Relaxed structures from a DFT study of interstitial H near the interface of amorphous Al2O3 on ZnO(11-20)

They can include metastable forms and reference structures, such as a clean host or a free molecule. Learned potentials proposed many of the starting structures, and made any amorphous part.

A periodic cell (Al50HO139Zn64, charge -1), relaxed in r2SCAN:
254
Lattice="11.2082 0 0 0 10.4233 0 0 0 24.4161" pbc="T T T"
Zn 7.546 2.678 0.271
O 3.964 7.151 0.527
O 9.662 1.702 0.623
Zn 3.849 5.147 0.64
O 7.572 10.038 0.603
Zn 9.565 10.171 0.586
Zn 1.869 2.592 0.804
O 1.89 4.608 0.805
O 7.556 4.575 0.754
O 9.487 7.255 0.847
Zn 2.024 7.924 0.791
Zn 7.659 7.921 0.841
O 2.002 9.821 0.812
Zn 3.757 0.055 0.926
O 3.791 2.06 0.851
Zn 9.314 5.219 0.916
O 6.72 2.083 2.202
Zn 6.734 0.133 2.301
Zn 10.346 2.532 2.26
O 4.732 4.656 2.321
Zn 6.642 5.21 2.283
Zn 4.839 7.812 2.265
O 4.881 9.801 2.344
O 10.391 9.765 2.343
O 1.038 1.976 2.415
Zn 4.883 2.69 2.4
O 10.411 4.528 2.382
O 1.144 7.184 2.436
O 6.691 7.207 2.37
Zn 10.499 7.811 2.424
Zn 1.033 10.415 2.353
Zn 1.036 5.231 2.502
Zn 9.476 0.01 3.943
O 9.466 1.985 3.929
Zn 7.606 2.644 3.862
O 7.58 4.615 3.949
O 3.919 7.229 3.911
O 7.611 9.813 3.904
Zn 3.908 0.01 3.958
O 3.907 1.993 3.956
Zn 2.031 2.599 3.992
O 2.025 4.576 4.038
Zn 9.453 5.189 4
Zn 3.873 5.254 3.983
O 9.486 7.167 3.978
Zn 7.627 7.829 3.979
Zn 2.059 7.865 4.023
O 2.034 9.832 3.977
Zn 6.705 0.016 5.543
O 6.702 1.994 5.514
Zn 10.42 2.607 5.537
Zn 1.079 0.014 5.582
O 1.081 1.988 5.597
Zn 4.839 2.628 5.578
O 4.809 4.606 5.587
O 10.42 4.582 5.601
Zn 1.073 5.219 5.647
Zn 6.681 5.231 5.572
O 1.099 7.195 5.6
O 6.7 7.207 5.595
Zn 4.842 7.835 5.558
Zn 10.437 7.82 5.567
O 4.839 9.81 5.562
O 10.425 9.8 5.552
Zn 7.632 2.602 7.147
O 9.492 7.172 7.15
O 7.635 9.794 7.148
Zn 3.899 0.01 7.178
Zn 9.496 -0.001 7.183
O 3.902 1.99 7.181
O 9.499 1.975 7.158
Zn 2.035 2.618 7.201
O 2.018 4.59 7.246
O 7.622 4.578 7.168
Zn 3.883 5.223 7.225
Zn 9.493 5.199 7.244
O 3.912 7.199 7.168
Zn 2.049 7.825 7.21
Zn 7.636 7.816 7.227
O 2.035 9.801 7.171
Zn 10.472 7.818 8.725
Zn 1.093 0.009 8.788
O 1.106 1.987 8.815
O 6.72 1.96 8.772
Zn 4.862 2.613 8.795
Zn 10.434 2.584 8.777
O 4.803 4.588 8.841
Zn 6.673 5.209 8.773
O 1.117 7.164 8.801
O 6.7 7.183 8.842
Zn 4.84 7.822 8.805
O 4.844 9.798 8.77
O 10.445 9.793 8.783
Zn 6.716 10.4 8.79
O 10.425 4.554 8.855
Zn 1.084 5.189 8.891
O 9.498 7.144 10.246
O 7.62 4.566 10.345
O 2.055 9.771 10.332
Zn 3.897 0.016 10.387
O 9.506 1.891 10.371
O 3.967 2.001 10.414
Zn 2.096 2.584 10.407
Zn 7.647 2.593 10.389
O 3.94 7.149 10.396
Zn 2.091 7.801 10.398
O 7.654 9.717 10.358
O 1.989 4.564 10.518
Zn 3.879 5.176 10.51
Zn 9.494 5.173 10.515
Zn 7.632 7.741 10.499
Zn 9.518 10.32 10.455
Zn 10.557 2.434 11.915
Zn 10.434 7.626 11.914
O 4.857 9.767 11.947
O 1.203 1.764 12.006
O 6.762 1.864 12.04
Zn 6.717 5.243 11.994
O 1.143 7.243 12.028
Zn 6.727 10.272 12.032
Zn 4.866 2.553 12.135
O 10.438 4.386 12.142
O 4.868 4.564 12.129
Zn 4.761 7.782 12.11
O 10.48 9.635 12.068
Zn 1.208 10.157 12.095
Zn 1.118 5.139 12.254
O 6.652 7.231 12.276
O 9.02 6.528 12.774
O 7.788 4.146 13.134
O 2.582 9.289 13.206
O 3.647 1.537 13.309
O 9.32 1.492 13.339
O 3.657 6.758 13.345
O 7.963 9.466 13.28
Al 7.77 2.43 13.436
O 2.541 4.082 13.371
Al 2.105 2.36 13.478
Al 9.355 4.909 13.58
Al 2.08 7.576 13.617
Al 7.944 7.699 13.584
Al 4.042 10.251 13.563
Al 3.991 5.042 13.728
Al 9.656 9.982 13.713
O 0.918 5.905 14.158
O 0.674 2.906 14.352
O 9.856 8.29 14.486
O 5.415 9.924 14.543
O 11.089 0.287 14.556
Al 10.457 1.994 14.74
O 6.898 1.841 14.839
O 4.955 4.018 14.827
O 9.434 3.559 14.856
H 9.751 5.838 14.861
Al 11.028 6.982 15.045
O 1.221 8.195 15.101
Al 1.461 4.413 15.219
Al 6.808 0.093 15.365
O 7.611 7.486 15.369
O 3.046 5.531 15.585
O 2.409 0.442 15.695
Al 1 9.88 15.669
O 8.624 10.159 15.731
Al 6.191 3.115 15.899
O 2.409 3.131 16.19
O 6.875 4.837 16.208
Al 9.077 8.262 16.213
Al 3.878 4.068 16.317
Al 6.494 6.564 16.403
O 5.068 7.623 16.401
O 10.221 1.982 16.53
O 0.19 4.7 16.485
Al 9.92 3.743 16.557
O 10.396 7.072 16.677
Al 3.132 1.514 16.908
O 4.707 2.54 16.887
Al 3.552 6.664 17.005
Al 9.587 0.454 17.098
O 6.359 10.391 17.08
O 11.063 9.838 17.163
O 7.262 2.707 17.334
O 4.536 5.243 17.57
Al 5.03 9.063 17.648
O 1.816 6.672 17.663
Al 0.17 5.969 17.841
O 3.908 10.411 17.839
Al 7.38 4.534 17.898
O 9.156 4.396 18.042
O 8.885 8.706 17.952
O 7.186 6.496 18.059
Al 7.017 1.207 18.199
O 3.85 7.849 18.442
O 2.175 1.552 18.539
O 8.708 0.79 18.592
Al 10.858 8.948 18.747
Al 7.613 7.984 18.926
O 2.822 4.085 19.081
Al 4.531 4.446 19.139
O 0.338 4.624 19.094
Al 2.273 7.57 19.103
Al 2.777 0.008 19.169
Al 1.343 3.015 19.184
O 10.78 7.202 19.17
O 6.16 9.01 19.168
O 1.519 9.159 19.224
O 6.28 4.098 19.265
O 10.899 2.292 19.428
Al 9.979 3.882 19.617
O 6.309 1.403 19.916
Al 9.689 1.216 20.123
O 10.327 9.88 20.207
O 8.665 2.747 20.308
Al 5.728 10.184 20.435
Al 6.994 3.065 20.526
O 2.164 6.56 20.491
O 8.186 7.623 20.55
Al 9.861 6.878 20.642
O 3.916 10.22 20.64
Al 2.453 4.754 20.803
O 4.282 4.68 20.9
O 9.578 5.143 20.884
O 1.669 3.091 20.997
O 6.948 4.322 21.824
O 11.056 7.58 21.796
O 6.659 9.602 21.838
Al 10.88 9.867 21.94
O 1.397 0.1 22.02
O 10.145 1.119 22.006
Al 1.641 7.078 22.143
Al 7.15 7.726 22.137
Al 1.644 1.903 22.236
Al 5.383 5.034 22.193
O 5.508 6.793 22.187
Al 3.165 10.069 22.315
Al 8.718 4.873 22.466
O 1.959 5.286 22.478
O 2.974 8.234 22.534
O 3.326 1.54 22.704
O 8.51 6.7 22.816
O 8.835 3.271 23.158
Al 10.147 2.206 23.407
Al 4.613 7.89 23.414
O 10.156 9.179 23.439
O 6.147 1.54 23.631
O 0.703 2.622 23.576
O 4.695 4.13 23.573
O 10.37 5.285 23.614
Al 10.238 7.326 23.559
O 4.54 9.777 23.578
Al 6.386 10.129 23.6
Al 4.573 2.353 23.679
Al 0.906 5.149 23.843
O 6.429 8.22 23.822
O 0.899 7.01 23.944

A periodic cell (Al50HO139Zn64, net moment 1 μB), relaxed in r2SCAN:
254
Lattice="11.2082 0 0 0 10.4233 0 0 0 24.4161" pbc="T T T"
Zn 7.526 2.734 0.271
O 3.93 7.19 0.514
O 9.698 1.762 0.599
Zn 3.82 5.194 0.637
O 7.575 10.091 0.579
Zn 9.568 10.23 0.596
O 7.552 4.664 0.657
Zn 1.88 2.651 0.809
O 1.869 4.638 0.758
O 9.475 7.305 0.849
Zn 1.983 7.936 0.775
Zn 7.643 7.972 0.829
O 1.993 9.844 0.752
Zn 3.735 0.094 0.946
O 3.792 2.101 0.855
Zn 9.309 5.282 0.97
O 6.754 2.115 2.165
Zn 6.656 5.231 2.243
Zn 6.755 0.156 2.302
Zn 10.372 2.54 2.268
O 4.751 4.668 2.276
Zn 4.843 7.825 2.256
O 4.906 9.815 2.305
O 10.409 9.786 2.325
Zn 1.056 10.413 2.334
O 1.061 1.976 2.391
Zn 4.909 2.706 2.398
O 10.428 4.536 2.364
O 1.144 7.198 2.43
O 6.697 7.224 2.352
Zn 10.499 7.834 2.439
Zn 1.053 5.248 2.483
Zn 7.647 2.634 3.846
O 3.946 1.97 3.94
O 9.504 1.969 3.931
O 7.613 4.605 3.892
O 3.943 7.21 3.902
O 2.076 9.81 3.937
O 7.65 9.798 3.87
Zn 3.95 10.41 3.947
Zn 9.514 10.416 3.95
Zn 2.068 2.574 3.981
O 2.059 4.552 3.994
Zn 3.906 5.235 3.96
Zn 9.488 5.174 4.004
O 9.514 7.152 3.996
Zn 2.082 7.841 4.024
Zn 7.651 7.813 3.963
O 6.759 1.954 5.497
Zn 10.479 2.559 5.537
O 4.862 4.56 5.546
Zn 6.732 5.186 5.538
Zn 4.881 7.784 5.547
O 10.492 9.748 5.53
O 4.904 9.758 5.526
Zn 6.766 10.397 5.527
O 1.141 1.942 5.598
Zn 4.892 2.581 5.557
O 10.477 4.535 5.577
Zn 1.134 5.165 5.624
O 1.147 7.143 5.614
O 6.745 7.162 5.588
Zn 10.485 7.769 5.59
Zn 1.144 10.39 5.56
Zn 7.715 2.541 7.112
O 7.694 4.518 7.13
O 2.114 9.729 7.142
O 7.734 9.732 7.116
Zn 3.976 10.365 7.139
O 3.971 1.92 7.171
O 9.583 1.909 7.183
Zn 2.101 2.54 7.207
O 2.088 4.516 7.223
Zn 9.563 5.135 7.212
Zn 3.95 5.154 7.183
O 3.967 7.131 7.18
O 9.568 7.112 7.213
Zn 2.097 7.754 7.222
Zn 7.706 7.757 7.19
Zn 9.596 10.355 7.165
Zn 6.769 5.142 8.732
O 4.983 9.704 8.703
Zn 6.835 10.338 8.743
O 6.813 1.892 8.762
Zn 4.95 2.542 8.751
Zn 10.541 2.512 8.78
O 4.901 4.517 8.805
O 10.511 4.486 8.829
O 6.805 7.116 8.849
Zn 4.933 7.733 8.778
Zn 10.529 7.712 8.8
O 10.55 9.692 8.778
Zn 1.2 10.349 8.755
O 1.205 1.902 8.867
Zn 1.172 5.107 8.853
O 1.188 7.088 8.864
Zn 7.767 2.506 10.342
O 7.703 4.482 10.328
O 2.258 9.646 10.254
Zn 4.092 10.358 10.288
O 4.044 1.912 10.387
O 9.642 1.856 10.442
Zn 3.977 5.11 10.419
O 9.601 7.045 10.441
O 4.069 7.084 10.442
Zn 2.197 7.681 10.42
O 7.776 9.683 10.36
Zn 9.619 10.317 10.368
Zn 2.174 2.529 10.463
O 2.101 4.51 10.497
Zn 9.585 5.038 10.461
Zn 7.74 7.712 10.451
O 10.855 9.586 11.874
O 5.03 9.715 11.914
Zn 1.585 10.298 11.929
O 6.821 1.868 12.023
Zn 10.677 2.365 12.025
Zn 6.819 5.094 11.966
Zn 10.584 7.557 12.003
Zn 6.918 10.258 12.045
Zn 4.905 2.486 12.056
O 10.544 4.354 12.095
O 4.928 4.504 12.118
Zn 4.938 7.71 12.094
O 1.358 1.779 12.158
Zn 1.209 5.037 12.208
O 1.283 7.1 12.185
O 6.842 7.069 12.257
H 10.729 10.052 12.722
O 8.033 4.23 13.177
O 8.184 9.255 13.188
O 2.739 9.361 13.21
O 3.774 1.578 13.381
O 9.235 1.59 13.446
Al 7.727 2.531 13.423
O 9.453 6.631 13.431
O 3.755 6.775 13.429
O 2.481 4.151 13.45
Al 4.224 10.294 13.463
Al 4.019 5.024 13.602
Al 7.907 7.547 13.644
Al 2.253 7.725 13.584
Al 9.727 4.817 13.68
Al 2.211 2.335 13.85
O 0.566 2.831 14.364
O 0.223 5.515 14.384
Al 9.272 9.932 14.374
O 10.915 0.183 14.53
O 5.555 9.973 14.485
Al 10.348 1.971 14.835
O 6.679 2.081 14.775
O 4.917 4.31 14.93
O 1.118 8.123 14.95
O 9.528 3.715 15.12
Al 10.844 7.056 15.056
O 9.667 8.406 15.191
Al 1.302 4.365 15.286
O 7.403 7.215 15.3
Al 6.627 0.41 15.481
O 2.255 0.477 15.589
O 8.372 0.168 15.714
Al 0.883 9.842 15.656
O 2.523 3 15.761
O 2.72 5.567 15.778
Al 6.081 3.256 15.948
Al 3.746 4.183 16.323
O 6.864 4.827 16.419
O 4.879 7.728 16.36
Al 6.204 6.497 16.47
O 10.174 1.82 16.619
Al 8.729 7.592 16.581
O 10.195 6.526 16.654
Al 3.066 1.503 16.826
Al 10.059 3.581 16.798
O 0.432 4.352 16.906
O 4.607 2.692 16.952
Al 3.407 6.765 17.035
O 6.194 0.059 17.136
Al 9.454 0.231 17.2
O 11.13 9.816 17.219
O 7.196 2.58 17.314
O 4.594 5.427 17.501
O 1.701 6.889 17.743
Al 4.951 9.117 17.664
O 3.759 0.001 17.763
O 7.331 6.974 17.804
O 8.869 8.913 17.82
Al 7.461 4.218 17.93
Al 0.182 5.933 17.974
O 9.187 4.334 18.16
Al 6.939 1.18 18.319
O 2.112 1.65 18.42
O 3.876 7.88 18.514
O 8.621 0.789 18.701
Al 11.02 9.038 18.84
O 2.793 4.206 18.858
Al 7.61 8.305 18.944
Al 1.308 3.104 19.106
Al 4.524 4.522 19.058
O 10.661 7.301 19.131
Al 2.748 0.166 19.186
Al 2.318 7.697 19.194
O 6.106 9.215 19.203
O 6.289 4.159 19.253
O 1.562 9.27 19.338
O 10.861 2.398 19.429
O 0.365 4.769 19.398
Al 9.963 3.962 19.788
O 6.228 1.516 19.992
Al 9.663 1.286 20.151
O 10.348 9.962 20.212
O 8.617 2.806 20.344
O 2.154 6.653 20.511
O 8.132 7.769 20.524
Al 5.657 10.309 20.535
Al 6.952 3.148 20.612
O 3.854 10.349 20.649
Al 2.347 4.837 20.7
Al 9.778 6.974 20.662
O 4.209 4.761 20.794
O 1.791 3.08 20.868
O 9.452 5.248 20.929
O 6.86 4.427 21.845
O 11.021 7.641 21.777
O 6.634 9.685 21.862
O 1.356 0.212 22.035
O 10.113 1.188 21.999
Al 10.866 9.945 21.969
Al 5.271 5.123 22.143
Al 7.09 7.813 22.148
Al 1.642 2.017 22.211
O 5.439 6.882 22.153
Al 1.586 7.106 22.172
O 1.842 5.285 22.39
Al 3.098 10.143 22.361
O 2.908 8.302 22.537
Al 8.639 4.967 22.557
O 3.286 1.611 22.733
O 8.47 6.819 22.799
O 8.761 3.302 23.106
Al 10.11 2.294 23.388
Al 4.56 7.959 23.418
O 10.166 9.236 23.449
O 0.661 2.834 23.487
O 4.605 4.197 23.514
O 6.118 1.605 23.611
O 10.286 5.328 23.602
Al 10.223 7.378 23.569
O 4.505 9.841 23.559
Al 6.354 10.194 23.626
Al 4.548 2.421 23.682
Al 0.831 5.064 23.78
O 6.374 8.276 23.83
O 0.863 6.991 23.926

A periodic cell (Al50HO139Zn64, charge -1), relaxed in r2SCAN:
254
Lattice="11.2082 0 0 0 10.4233 0 0 0 24.4161" pbc="T T T"
Zn 7.552 2.739 0.273
O 3.954 7.192 0.506
O 9.71 1.77 0.593
O 7.566 4.68 0.632
Zn 3.84 5.197 0.635
O 7.59 10.098 0.579
Zn 9.582 10.237 0.605
Zn 1.904 2.659 0.82
O 1.888 4.644 0.757
O 9.491 7.314 0.844
Zn 2.009 7.941 0.787
Zn 7.659 7.986 0.836
O 2.008 9.85 0.75
O 3.815 2.108 0.851
Zn 3.75 0.102 0.953
Zn 9.321 5.292 0.974
O 6.77 2.124 2.151
Zn 6.671 5.232 2.232
Zn 6.765 0.166 2.307
Zn 10.382 2.541 2.274
O 4.765 4.671 2.272
O 6.709 7.226 2.344
Zn 4.855 7.829 2.263
O 4.918 9.819 2.308
O 10.417 9.792 2.332
Zn 1.068 10.414 2.338
O 1.07 1.978 2.385
Zn 4.923 2.71 2.407
O 10.437 4.539 2.36
O 1.153 7.203 2.426
Zn 10.508 7.839 2.447
Zn 1.061 5.253 2.486
O 3.947 1.97 3.932
O 9.506 1.968 3.926
Zn 7.65 2.634 3.851
O 7.615 4.606 3.883
O 3.943 7.21 3.892
O 2.076 9.811 3.944
O 7.653 9.798 3.869
Zn 2.068 2.574 3.988
O 2.062 4.553 3.993
Zn 3.91 5.235 3.958
Zn 9.49 5.173 4.007
O 9.516 7.152 3.99
Zn 2.083 7.841 4.032
Zn 7.653 7.813 3.967
Zn 3.951 10.411 3.951
Zn 9.518 10.415 3.967
O 6.752 1.949 5.488
Zn 10.467 2.555 5.549
O 4.856 4.556 5.545
Zn 6.728 5.18 5.536
Zn 4.874 7.781 5.548
O 4.898 9.756 5.531
Zn 6.762 10.392 5.53
O 1.131 1.94 5.593
Zn 4.885 2.578 5.561
O 10.469 4.532 5.582
Zn 1.126 5.164 5.624
O 1.138 7.143 5.609
O 6.737 7.157 5.578
Zn 10.475 7.767 5.598
O 10.481 9.747 5.554
Zn 1.135 10.388 5.571
Zn 7.696 2.531 7.116
O 7.68 4.508 7.131
O 7.723 9.721 7.121
Zn 3.953 10.365 7.136
O 3.951 1.919 7.168
O 9.564 1.899 7.186
Zn 2.08 2.543 7.206
O 2.07 4.519 7.231
Zn 9.55 5.129 7.219
Zn 3.934 5.15 7.179
O 3.944 7.127 7.168
O 9.551 7.108 7.21
Zn 7.686 7.744 7.194
Zn 2.077 7.756 7.225
O 2.088 9.734 7.169
Zn 9.585 10.345 7.201
Zn 6.748 5.126 8.733
O 4.958 9.695 8.703
Zn 6.818 10.327 8.741
O 6.781 1.881 8.762
Zn 4.922 2.542 8.752
Zn 10.506 2.502 8.792
O 4.872 4.516 8.814
O 10.487 4.476 8.843
Zn 1.138 5.128 8.846
O 6.766 7.1 8.839
Zn 4.899 7.721 8.77
Zn 10.495 7.719 8.806
Zn 1.158 10.364 8.77
O 1.18 1.915 8.87
O 1.158 7.106 8.866
O 10.513 9.702 8.855
Zn 7.739 2.5 10.337
O 7.676 4.472 10.337
O 2.196 9.667 10.305
Zn 4.089 10.355 10.273
O 9.608 1.827 10.45
O 3.994 1.91 10.391
Zn 2.146 2.611 10.424
Zn 3.956 5.144 10.417
O 9.565 7.039 10.418
O 4.004 7.119 10.439
Zn 2.122 7.693 10.445
O 7.719 9.648 10.372
O 2.067 4.572 10.516
Zn 9.557 5.039 10.471
Zn 7.694 7.672 10.453
Zn 9.558 10.285 10.45
Zn 1.886 0.115 11.937
O 6.79 1.84 12.018
Zn 10.62 2.376 12.025
Zn 4.887 2.494 12.039
Zn 6.802 5.086 11.983
O 4.951 9.753 11.965
Zn 6.85 10.237 12.028
O 10.515 4.357 12.124
O 4.89 4.508 12.115
Zn 10.478 7.474 12.059
Zn 4.884 7.743 12.077
O 1.327 1.881 12.171
Zn 1.161 5.074 12.22
O 6.735 7.061 12.245
O 1.216 7.165 12.23
O 10.297 9.498 12.319
H 11.156 9.871 12.563
O 7.977 4.162 13.186
O 9.231 6.538 13.267
O 7.934 9.282 13.322
O 2.7 9.406 13.255
O 3.717 1.596 13.366
O 9.269 1.577 13.433
Al 7.723 2.466 13.411
O 3.727 6.798 13.431
O 2.447 4.214 13.482
Al 4.012 5.049 13.602
Al 7.811 7.544 13.63
Al 2.243 7.758 13.599
Al 4.194 10.322 13.554
Al 9.64 4.832 13.685
Al 2.2 2.413 13.879
Al 9.422 9.9 14.111
O 0.558 2.875 14.411
O 0.182 5.59 14.401
O 11.009 0.229 14.605
O 5.461 9.972 14.608
O 6.707 2.015 14.782
Al 10.359 1.952 14.855
O 4.922 4.295 14.91
O 9.734 8.333 15.041
O 9.516 3.73 15.133
O 1.241 8.151 15.063
Al 10.998 7.107 15.204
Al 1.294 4.407 15.289
O 7.406 7.21 15.315
Al 6.749 0.305 15.425
O 8.511 0.114 15.595
O 2.366 0.464 15.653
Al 0.958 9.89 15.701
O 2.54 3.019 15.768
O 2.734 5.588 15.786
Al 6.111 3.219 15.934
Al 3.769 4.201 16.312
O 6.865 4.808 16.4
O 4.912 7.723 16.36
Al 6.223 6.481 16.489
Al 8.757 7.608 16.508
O 10.197 1.837 16.642
O 10.24 6.585 16.719
Al 10.077 3.591 16.797
Al 3.14 1.527 16.854
O 0.438 4.392 16.912
O 4.635 2.72 16.964
Al 3.431 6.788 17.032
O 6.321 0.019 17.108
Al 9.489 0.206 17.133
O 11.167 9.801 17.236
O 7.233 2.583 17.314
O 4.61 5.44 17.501
Al 5.015 9.133 17.638
O 8.86 8.907 17.748
O 3.878 0.057 17.813
O 1.73 6.893 17.769
O 7.362 6.924 17.815
Al 7.483 4.232 17.917
Al 0.208 5.946 18.021
O 9.211 4.347 18.165
Al 7.007 1.166 18.295
O 2.156 1.649 18.434
O 3.904 7.915 18.495
O 8.685 0.769 18.674
O 2.814 4.206 18.858
Al 7.646 8.285 18.911
Al 11.082 9.05 18.862
Al 4.547 4.516 19.049
Al 1.343 3.098 19.119
Al 2.816 0.176 19.2
O 6.311 4.157 19.243
O 10.698 7.323 19.165
Al 2.366 7.71 19.205
O 6.147 9.201 19.193
O 1.62 9.287 19.348
O 10.897 2.405 19.435
O 0.398 4.772 19.423
Al 9.988 3.962 19.79
O 6.277 1.505 19.968
Al 9.699 1.281 20.132
O 10.389 9.964 20.22
O 8.647 2.798 20.331
O 2.195 6.663 20.518
O 8.16 7.783 20.508
Al 5.701 10.304 20.517
Al 6.982 3.143 20.594
Al 2.37 4.843 20.7
Al 9.795 6.984 20.683
O 3.901 10.352 20.666
O 4.234 4.764 20.786
O 1.829 3.08 20.875
O 9.476 5.25 20.928
O 6.886 4.424 21.831
O 11.051 7.649 21.788
O 6.666 9.69 21.857
O 1.386 0.215 22.042
O 10.142 1.194 21.994
Al 10.895 9.954 21.978
Al 5.3 5.124 22.134
O 5.468 6.884 22.143
Al 7.117 7.823 22.135
Al 1.669 2.019 22.219
Al 1.614 7.113 22.179
O 1.858 5.289 22.387
Al 3.131 10.148 22.369
O 2.937 8.308 22.537
Al 8.663 4.972 22.557
O 3.314 1.614 22.735
O 8.506 6.831 22.774
O 8.786 3.305 23.096
Al 10.133 2.298 23.384
Al 4.591 7.96 23.417
O 0.681 2.84 23.485
O 4.629 4.203 23.505
O 10.19 9.246 23.454
O 6.143 1.61 23.599
O 10.306 5.337 23.602
Al 10.251 7.387 23.574
O 4.533 9.843 23.565
Al 6.378 10.2 23.622
Al 4.575 2.427 23.682
Al 0.85 5.069 23.782
O 6.405 8.277 23.818
O 0.89 6.996 23.93
